Calculated properties

[r2SCAN+rVV10] bare W(110), reaction Mo(NMe2)4 → Mo(NMe2)3* + NMe2* (Mo(NMe2)4 = tetrakis(dimethylamido)molybdenum) at a full inhibitor layer of bis(dimethylamino)dimethylsilane (bound by SiMe2(NMe2)2 → SiC4H12N* + C2H6N*; 1.3 per nm²), 1.48 nm² cell (remark: the inhibitors move aside, over an unknown barrier): q_Bader of the reacting W atom at the transition state = 0.12 e, q_Bader of the reacting Mo atom at the transition state = 1.71 e, q_Bader of the reacting N atom at the transition state = -1.15 e